At the optB88-vdW//r2SCAN+rVV10 level, the reaction Mo(cht)(CO)3 → C10H7MoO3* + H* (by C-H scission; Mo(cht)(CO)3 = tricarbonyl(cycloheptatriene)molybdenum) at a full inhibitor layer of 3-hexyne (bound by hexyne → C6H9* + ½ H2; 3.4 per nm²), less one molecule per cell, on clean W(110) surface (supercell area of 1.48 nm²) (remark: not checked against measurements; no path to this product was searched; other bonds change too) shows a ΔE, separated reactants → adsorbed products of -2.75 eV.
According to transition-state theory on r2SCAN+rVV10 (no better than guessing on published processes), the initial uptake of bis(ethylcyclopentadienyl)ruthenium after the inhibitor bis(dimethylamino)dimethylsilane (100 Pa; a layer with a one-molecule gap in each cell wherever it stays, which leaves SiOCH with none) on (100)-oriented Cu2O carrying 5.6 OH/nm² in bridge sites (simulating copper's native oxide) relative to methyl-capped amorphous SiO2 carrying 2.8 Si-CH3 and 1.4 residual OH per nm² (simulating SiOCH) (at 10 Pa precursor) (remark: this method missed its lab check on sticking probabilities; first steps on ideal surfaces, not a film's selectivity; one patch of a glass that a learned potential made; the limits are for a further step that takes 1 s or no time; the slab may have a lower form; this approach missed its lab check on selectivity; uptake on SiOCH may be too high; uptake on oxidised Cu is rough) has a lower-bound log₁₀ uptake-rate ratio, oxidised Cu/SiOCH, at 150 °C of 11.1 and a log10(rox-Cu/r_SiOCH) upper bound (150 °C) of 15.1.
According to r2SCAN+rVV10//rev-vdW-DF2, the reaction 3 Rh(Me-amd)(CO)2(g) + 2 Si2H6(g) → Rh3Si4(s) + 3/2 CH3CHNCH3(g) + 3/2 CH3NCCH2(g) + 3 HCN(g) + 6 CO(g) + 9 H2(g) (Me-amd: N,N'-dimethylacetamidinate) (remark: this method missed its lab check, putting depositions too far uphill) has an electronic contribution to the reaction energy of 6.31 eV, a Gibbs free energy of reaction at 200 °C and 1 bar partial pressure of each gas of -5.17 eV, a Gibbs free energy of reaction at 300 °C and 1 bar partial pressure of each gas of -7.22 eV and a Gibbs free energy of reaction at 400 °C and 1 bar partial pressure of each gas of -9.28 eV.
According to r2SCAN, a phosphorus dopant on a silicon site in hafnon (HfSiO4) (charge +1, atom: Si with 4 O at 1.62 to 1.63 Å, 3.6 Å from the defect) has a net Bader charge on Si in the ground state of 3.19 e and a change in Si Bader charge relative to the perfect crystal of 0.00 e.